{"compound": "Pt(MeCp)Me3 adsorbed on fluorinated β-Ga2O3(010), with 2.9 terminal F and 8.7 bridging F per nm²", "system": "molecularly adsorbed at 0.73 per nm²", "method": "r2SCAN+rVV10", "remark": "not checked against measurements; the surface is metastable, as it has a lower form; a bond of the surface opens", "adsorption energy (negative if bound) [eV]": -1.49}
{"compound": "•N=Si2 center near the Si3N4 interface with polar GaN surfaces", "system": "2.4 Å into the amorphous Si3N4 from interface 2, the N face, (000-1), of GaN against Si3N4, total charge +1, reaction: N-H + H on an anion → bare N + H2", "method": "r²SCAN", "remark": "one path at one site in one model; a lower spin state wasn't relaxed; not checked against measurements", "saddle-point energy referenced to the lone neutral dangling bond, a free H2 molecule and a hole at the GaN VBM [eV]": 0.97}
{"compound": "Al3Li", "space_group": "Pm-3m, #221", "system": "Al–Li vacancy pair", "method": "RPBE", "remark": "not checked against measurements; its lowest form is 2 × Li vacancy plus Li on Al's site", "binding energy E_b for Li vacancy and Al vacancy (energy released on pairing) [eV]": 0.00}
{"compound": "a-In–Ga–Zn–O with cation ratio In:Ga:Zn = 1:3:2", "system": "Ga atom (bonded to 4 O; 2.94 Å from the defect) at interstitial H (charge +1; as a hydroxyl; nearest metals Ga at 2.4 Å, Zn at 2.5 Å, Ga at 2.9 Å, In at 3.0 Å and In at 3.0 Å)", "method": "r²SCAN", "remark": "not checked against measurements; a learned potential made the glass; without the cell's charged background, about 0.2 eV higher per unit of positive charge; with the core hole its sign may differ", "initial-state Ga 1s core-level binding energy shift relative to the Ga average in the defect-free film [eV]": -0.13, "initial-state Ga 1s core-level binding energy shift relative to the same atom in the defect-free structure [eV]": 0.09}
{"compound": "phosphosilicate glass (PSG) with P:Si = 1:8 (Si32P4O74 model)", "system": "reaction P=O + NH3 → P(NH2)-OH of one molecule with one P=O bond, at one 1.45 Å bond picked for a low transition state and for a low product, with the attacked P bonded to 4 O, and the double bond's O to 1 P", "method": "r2SCAN on r2SCAN+rVV10 geometries", "remark": "not checked against measurements; the glass is a bond-switching model; other bonds change too", "pre-reactive complex energy relative to the separated reactants (free molecule and empty glass) [eV]": -0.51}
{"compound": "zinc-blende aluminium phosphide", "system": "tantalum in an interstitial position (Ta_i), under the most favourable growth conditions for the dopant, Δμ_Ta = -0.79 eV relative to the elemental phase", "method": "r2SCAN with HSE06 band edges", "remark": "a lower state may be missing; the defect may not keep this charge in a larger cell; an unsure finite-size correction; not checked against measurements", "defect formation energy at the valence band maximum (q = +4) [eV]": 1.73}
{"compound": "monoclinic hafnia", "system": "oxygen divacancy (V_O–V_O), most stable configuration of each charge state", "method": "HSE06", "remark": "the pair may not be bound; the supercell may bias an open shell's anisotropy; its two charges lie on unlike sites or axes; not checked against measurements", "defect level E(+4/+3) − E_v, hydrostatic strain with ΔV/V₀ = -1.5% [eV]": 3.042, "defect level E(+4/+3) − E_v, hydrostatic strain with ΔV/V₀ = +1.5% [eV]": 3.309, "(+4/+3) charge transition level above the VBM at -2% biaxial strain in the (001) plane [eV]": 3.233, "(+4/+3) charge transition level above the VBM at +2% biaxial strain in the (001) plane [eV]": 3.287, "CTL (+4/+3) referenced to the valence band edge at -1% strain, uniaxial loading along [100] [eV]": 3.140, "CTL (+4/+3) referenced to the valence band edge at +1% strain, uniaxial loading along [100] [eV]": 3.196}
{"compound": "Sc-doped monoclinic Hf0.5Zr0.5O2 (P21/c) with Sc on 6.25% of cation sites and charge-compensating vacancies on 1.56% of O sites", "system": "ε_xx = ε_yy = -2% referred to the polar phase's (001) plane, this phase's own lowest-energy orientation, one SQS realization, Hf15Zr15Sc2O63", "method": "r²SCAN", "remark": "not checked against measurements", "smallest of the three pseudocubic lattice parameters [angstrom]": 4.950, "middle pseudocubic lattice parameter [angstrom]": 5.152, "longest pseudocubic lattice parameter [angstrom]": 5.384}
{"compound": "diamond cubic silicon", "system": "tungsten in an interstitial position (W_i), most stable configuration of each charge state", "method": "r²SCAN", "relaxation volume at charge +1, Fermi level at the top of the valence band [Å³]": 4.6, "trace of the relaxation volume tensor for q = +1, E_F at the CBM [Å³]": 1.8, "strain derivative of the defect formation energy, dE_f/dε, for biaxial tension in the (001) plane, q = +1, E_F at the VBM [meV/%]": -35, "dE_f/dε for uniaxial stress ∥ [110] (ε > 0 in tension, q = +1, E_F = E_VBM, min. over orientations) [meV/%]": -17, "max ∂E_form/∂ε for [110] uniaxial stress, tension positive, maximum taken over orientations, charge state q = +1, ε_F = VBM [meV/%]": -16}
{"compound": "polar Pca2₁ ZrO2 containing Er on 6.25% of cation sites together with compensating O-site vacancies on 1.56% of O sites", "system": "one Zr30Er2O63 quasi-random supercell as a single-domain (001) film, equibiaxial strain of +2%, Voigt axes set with 1 on the long axis and 3 on the polarization vector counted from the fluorite structure", "method": "LDA", "remark": "not checked against measurements", "piezoelectric constant e33 [C/m2]": -2.12, "piezoelectric constant e31 [C/m2]": -1.81, "piezoelectric constant e32 [C/m2]": -1.74, "piezoelectric constant e15 [C/m2]": -0.35, "piezoelectric constant e24 [C/m2]": 0.61}
{"compound": "clean Cu(111)", "system": "tetrakis(dimethylamido)hafnium adsorbed on a full inhibitor layer of 1,3-dimethylimidazol-2-ylidene (bound by IMe → C5H7N2* + ½ H2; 3.4 per nm²), 1.48 nm² of surface per supercell", "method": "rev-vdW-DF2//r2SCAN+rVV10", "remark": "not checked against measurements", "adsorption energy for molecular (undissociated) adsorption, negative if favourable [eV]": -0.61}
{"compound": "ZnEt2 adsorbed on Ru(0001), with a quarter layer of O in hcp hollows (2×2)", "system": "coverage 0.57 per nm², intact", "method": "r2SCAN+rVV10", "remark": "not checked against measurements; at best metastable, as a reacted form is lower in r2SCAN+rVV10", "adsorption energy (negative if bound) [eV]": -1.52}